Simulation summary

Q: What does transition-state theory on CCSD(T)//PBE0-D3(BJ) give for the gas-phase reaction ZnMe(NHtBu) → ZnMe(NH2) + Me2C=CH2 (remark: not checked against measurements)?
A: The log10 of the high-pressure rate constant in s⁻¹ (200 °C) is -16.9, the log10 of the high-pressure rate constant in s⁻¹ (300 °C) is -11.6 and the log10 of the high-pressure rate constant in s⁻¹ (400 °C) is -7.9.

Q: What does transition-state theory on ωB97M(2)//PBE0-D3(BJ) give for the gas-phase reaction AlMe2(iBu) → AlHMe2 + Me2C=CH2 (remark: not checked against measurements)?
A: The log10 of the high-pressure rate constant in s⁻¹ (200 °C) is -0.3, the log10 of the high-pressure rate constant in s⁻¹ (300 °C) is 2.0 and the log10 of the high-pressure rate constant in s⁻¹ (400 °C) is 3.6.

Q: What does transition-state theory on r2SCAN-D4//PBE0-D3(BJ) give for the gas-phase reaction GeH3(NHtBu) → GeH3(NH2) + Me2C=CH2 (remark: not checked against measurements)?
A: The log10 of the high-pressure rate constant in s⁻¹ (200 °C) is -16.1, the log10 of the high-pressure rate constant in s⁻¹ (300 °C) is -10.9 and the log10 of the high-pressure rate constant in s⁻¹ (400 °C) is -7.3.

Q: What does transition-state theory on r2SCAN-D4//PBE0-D3(BJ) give for the gas-phase reaction Al(vinyl)Cl2 → AlHCl2 + C2H2 (remark: not checked against measurements; the saddle lies below the separated products)?
A: The log10 of the high-pressure rate constant in s⁻¹ (200 °C) is -9.1, the log10 of the high-pressure rate constant in s⁻¹ (300 °C) is -5.1 and the log10 of the high-pressure rate constant in s⁻¹ (400 °C) is -2.3.

Task: estimate the transition-state theory on PBE0-D3(BJ) result for the gas-phase reaction GaCl2(NHiPr) → GaCl2(NH2) + propene (remark: not checked against measurements).
Answer: log10 of the high-pressure rate constant in s⁻¹ (200 °C) -19.0, log10 of the high-pressure rate constant in s⁻¹ (300 °C) -13.3 and log10 of the high-pressure rate constant in s⁻¹ (400 °C) -9.3

Task: estimate the transition-state theory on PBE0-D3(BJ) result for the gas-phase reaction ZrCp(OiPr)3 → ZrCp(OH)(OiPr)2 + propene (remark: not checked against measurements).
Answer: log10 of the high-pressure rate constant in s⁻¹ (200 °C) -15.9, log10 of the high-pressure rate constant in s⁻¹ (300 °C) -10.8 and log10 of the high-pressure rate constant in s⁻¹ (400 °C) -7.2

Task: estimate the transition-state theory on ωB97M(2)//PBE0-D3(BJ) result for the gas-phase reaction Al(NEtMe)3 → Al(NHMe)(NEtMe)2 + C2H4 (remark: not checked against measurements).
Answer: log10 of the high-pressure rate constant in s⁻¹ (200 °C) -18.2, log10 of the high-pressure rate constant in s⁻¹ (300 °C) -12.7 and log10 of the high-pressure rate constant in s⁻¹ (400 °C) -8.8

Q: What does transition-state theory on CCSD(T)//PBE0-D3(BJ) give for the gas-phase reaction In(nPr)Cl2 → InHCl2 + propene (remark: not checked against measurements)?
A: The log10 of the high-pressure rate constant in s⁻¹ (200 °C) is -8.9, the log10 of the high-pressure rate constant in s⁻¹ (300 °C) is -5.0 and the log10 of the high-pressure rate constant in s⁻¹ (400 °C) is -2.3.

Q: What does transition-state theory on ωB97M-V//PBE0-D3(BJ) give for the gas-phase reaction NiHI → Ni + HI (remark: not checked against measurements; the saddle lies below the separated products; spin-orbit coupling is treated only roughly; a ground state's spin is unsure)?
A: The log10 of the high-pressure rate constant in s⁻¹ (200 °C) is -6.0, the log10 of the high-pressure rate constant in s⁻¹ (300 °C) is -2.7 and the log10 of the high-pressure rate constant in s⁻¹ (400 °C) is -0.4.

Q: What does transition-state theory on ωB97M(2)//PBE0-D3(BJ) give for the gas-phase reaction PH2(tBu) → PH3 + Me2C=CH2 (remark: not checked against measurements)?
A: The log10 of the high-pressure rate constant in s⁻¹ (200 °C) is -18.3, the log10 of the high-pressure rate constant in s⁻¹ (300 °C) is -12.6 and the log10 of the high-pressure rate constant in s⁻¹ (400 °C) is -8.6.

Q: What does transition-state theory on ωB97M-V//PBE0-D3(BJ) give for the gas-phase reaction Bi(NiPr2)3 → BiH(NiPr2)2 + iPrN=CMe2 (remark: not checked against measurements)?
A: The log10 of the high-pressure rate constant in s⁻¹ (200 °C) is -7.5, the log10 of the high-pressure rate constant in s⁻¹ (300 °C) is -3.9 and the log10 of the high-pressure rate constant in s⁻¹ (400 °C) is -1.3.

Q: What does transition-state theory on r2SCAN-D4//PBE0-D3(BJ) give for the gas-phase reaction AlCl2(OMe) → AlHCl2 + HCHO (remark: not checked against measurements; the saddle lies below the separated products)?
A: The log10 of the high-pressure rate constant in s⁻¹ (200 °C) is -6.8, the log10 of the high-pressure rate constant in s⁻¹ (300 °C) is -3.1 and the log10 of the high-pressure rate constant in s⁻¹ (400 °C) is -0.7.

Task: estimate the transition-state theory on r2SCAN-D4//PBE0-D3(BJ) result for the gas-phase reaction Mo(NEt2)4 → MoH(NEt2)3 + EtN=CHMe (remark: not checked against measurements; the saddle lies below the separated products; a ground state's spin is unsure; the products need a change of spin).
Answer: log10 of the high-pressure rate constant in s⁻¹ (200 °C) 3.5, log10 of the high-pressure rate constant in s⁻¹ (300 °C) 5.3 and log10 of the high-pressure rate constant in s⁻¹ (400 °C) 6.6

Q: What does transition-state theory on r2SCAN-D4//PBE0-D3(BJ) give for the gas-phase reaction AsH2(OiPr) → AsH + iPrOH (remark: not checked against measurements; the products need a change of spin)?
A: The log10 of the high-pressure rate constant in s⁻¹ (200 °C) is -8.4, the log10 of the high-pressure rate constant in s⁻¹ (300 °C) is -4.6 and the log10 of the high-pressure rate constant in s⁻¹ (400 °C) is -1.9.

Task: estimate the transition-state theory on ωB97M-V//PBE0-D3(BJ) result for the gas-phase reaction TaCl4(OiPr) → TaHCl4 + Me2CO (remark: not checked against measurements; the saddle lies below the separated products; a structure keeps a stray imaginary mode).
Answer: log10 of the high-pressure rate constant in s⁻¹ (200 °C) -4.7, log10 of the high-pressure rate constant in s⁻¹ (300 °C) -1.6 and log10 of the high-pressure rate constant in s⁻¹ (400 °C) 0.6

Q: What does transition-state theory on PBE0-D3(BJ) give for the gas-phase reaction Y(vinyl)3 → YH(vinyl)2 + C2H2 (remark: not checked against measurements; the saddle lies below the separated products)?
A: The log10 of the high-pressure rate constant in s⁻¹ (200 °C) is -5.9, the log10 of the high-pressure rate constant in s⁻¹ (300 °C) is -1.8 and the log10 of the high-pressure rate constant in s⁻¹ (400 °C) is 1.0.

Q: What does transition-state theory on r2SCAN-D4//PBE0-D3(BJ) give for the gas-phase reaction Sc(NMe2)3 → ScH(NMe2)2 + MeN=CH2 (remark: not checked against measurements; the saddle lies below the separated products)?
A: The log10 of the high-pressure rate constant in s⁻¹ (200 °C) is -2.8, the log10 of the high-pressure rate constant in s⁻¹ (300 °C) is 1.0 and the log10 of the high-pressure rate constant in s⁻¹ (400 °C) is 3.7.

Q: What does transition-state theory on ωB97M-V//PBE0-D3(BJ) give for the gas-phase reaction InH2(iBu) → InH3 + Me2C=CH2 (remark: not checked against measurements)?
A: The log10 of the high-pressure rate constant in s⁻¹ (200 °C) is -1.6, the log10 of the high-pressure rate constant in s⁻¹ (300 °C) is 1.0 and the log10 of the high-pressure rate constant in s⁻¹ (400 °C) is 2.8.

Q: What does transition-state theory on PBE0-D3(BJ) give for the gas-phase reaction SiH3(NHEt) → SiH3(NH2) + C2H4 (remark: not checked against measurements)?
A: The log10 of the high-pressure rate constant in s⁻¹ (200 °C) is -19.0, the log10 of the high-pressure rate constant in s⁻¹ (300 °C) is -13.4 and the log10 of the high-pressure rate constant in s⁻¹ (400 °C) is -9.4.

Q: What does transition-state theory on r2SCAN-D4//PBE0-D3(BJ) give for the gas-phase reaction ZnCl(NEtMe) → ZnCl(NHMe) + C2H4 (remark: not checked against measurements)?
A: The log10 of the high-pressure rate constant in s⁻¹ (200 °C) is -15.1, the log10 of the high-pressure rate constant in s⁻¹ (300 °C) is -10.1 and the log10 of the high-pressure rate constant in s⁻¹ (400 °C) is -6.6.

Task: estimate the transition-state theory on r2SCAN-D4//PBE0-D3(BJ) result for the gas-phase reaction GeH3(NHtBu) → GeH2 + tBuNH2 (remark: not checked against measurements).
Answer: log10 of the high-pressure rate constant in s⁻¹ (200 °C) -9.6, log10 of the high-pressure rate constant in s⁻¹ (300 °C) -5.6 and log10 of the high-pressure rate constant in s⁻¹ (400 °C) -2.7

Q: What does transition-state theory on ωB97M(2)//PBE0-D3(BJ) give for the gas-phase reaction AsH2(OSiMe3) → AsH + SiMe3(OH) (remark: not checked against measurements; the products need a change of spin)?
A: The log10 of the high-pressure rate constant in s⁻¹ (200 °C) is -10.9, the log10 of the high-pressure rate constant in s⁻¹ (300 °C) is -6.7 and the log10 of the high-pressure rate constant in s⁻¹ (400 °C) is -3.7.

Task: estimate the transition-state theory on ωB97M-V//PBE0-D3(BJ) result for the gas-phase reaction SnCl3(OEt) → SnCl3(OH) + C2H4 (remark: not checked against measurements).
Answer: log10 of the high-pressure rate constant in s⁻¹ (200 °C) -12.9, log10 of the high-pressure rate constant in s⁻¹ (300 °C) -8.1 and log10 of the high-pressure rate constant in s⁻¹ (400 °C) -4.7

Q: What does transition-state theory on PBE0-D3(BJ) give for the gas-phase reaction BiH2(SMe) → BiH + MeSH (remark: not checked against measurements; the products need a change of spin)?
A: The log10 of the high-pressure rate constant in s⁻¹ (200 °C) is 1.0, the log10 of the high-pressure rate constant in s⁻¹ (300 °C) is 3.2 and the log10 of the high-pressure rate constant in s⁻¹ (400 °C) is 4.7.

Task: estimate the transition-state theory on r2SCAN-D4//PBE0-D3(BJ) result for the gas-phase reaction Be(OiPr)2 → BeH(OiPr) + Me2CO (remark: not checked against measurements; the saddle lies below the separated products).
Answer: log10 of the high-pressure rate constant in s⁻¹ (200 °C) -3.8, log10 of the high-pressure rate constant in s⁻¹ (300 °C) -0.8 and log10 of the high-pressure rate constant in s⁻¹ (400 °C) 1.3

Task: estimate the transition-state theory on ωB97M(2)//ωB97M-V result for the gas-phase reaction BiH2Br → BiH + HBr (remark: not checked against measurements; the products need a change of spin).
Answer: log10 of the high-pressure rate constant in s⁻¹ (200 °C) -1.8, log10 of the high-pressure rate constant in s⁻¹ (300 °C) 0.9 and log10 of the high-pressure rate constant in s⁻¹ (400 °C) 2.8

Q: What does transition-state theory on ωB97M(2)//PBE0-D3(BJ) give for the gas-phase reaction SiH2(NMe2)2 → Si(NMe2)2 + H2 (remark: not checked against measurements)?
A: The log10 of the high-pressure rate constant in s⁻¹ (200 °C) is -20.8, the log10 of the high-pressure rate constant in s⁻¹ (300 °C) is -14.8 and the log10 of the high-pressure rate constant in s⁻¹ (400 °C) is -10.5.

Task: estimate the transition-state theory on ωB97M-V//PBE0-D3(BJ) result for the gas-phase reaction RhHF2 → RhF + HF (remark: not checked against measurements; unsure, as CCSD(T) disagrees).
Answer: log10 of the high-pressure rate constant in s⁻¹ (200 °C) 5.0, log10 of the high-pressure rate constant in s⁻¹ (300 °C) 6.5 and log10 of the high-pressure rate constant in s⁻¹ (400 °C) 7.5

Task: estimate the transition-state theory on ωB97M(2)//PBE0-D3(BJ) result for the gas-phase reaction Ti(NMe2)3(NEt2) → TiH(NMe2)3 + EtN=CHMe (remark: not checked against measurements).
Answer: log10 of the high-pressure rate constant in s⁻¹ (200 °C) -7.3, log10 of the high-pressure rate constant in s⁻¹ (300 °C) -3.8 and log10 of the high-pressure rate constant in s⁻¹ (400 °C) -1.3

Task: estimate the transition-state theory on ωB97M-V//PBE0-D3(BJ) result for the gas-phase reaction Sb(NMe2)3 → SbH(NMe2)2 + MeN=CH2 (remark: not checked against measurements).
Answer: log10 of the high-pressure rate constant in s⁻¹ (200 °C) -15.0, log10 of the high-pressure rate constant in s⁻¹ (300 °C) -10.0 and log10 of the high-pressure rate constant in s⁻¹ (400 °C) -6.5

Q: What does transition-state theory on ωB97M(2)//PBE0-D3(BJ) give for the gas-phase reaction GaH2(OSiMe3) → GaH + SiMe3(OH) (remark: not checked against measurements)?
A: The log10 of the high-pressure rate constant in s⁻¹ (200 °C) is -13.3, the log10 of the high-pressure rate constant in s⁻¹ (300 °C) is -8.5 and the log10 of the high-pressure rate constant in s⁻¹ (400 °C) is -5.2.

Task: estimate the transition-state theory on r2SCAN-D4//PBE0-D3(BJ) result for the gas-phase reaction SiEt(NMe2)3 → SiH(NMe2)3 + C2H4 (remark: not checked against measurements).
Answer: log10 of the high-pressure rate constant in s⁻¹ (200 °C) -26.1, log10 of the high-pressure rate constant in s⁻¹ (300 °C) -19.4 and log10 of the high-pressure rate constant in s⁻¹ (400 °C) -14.7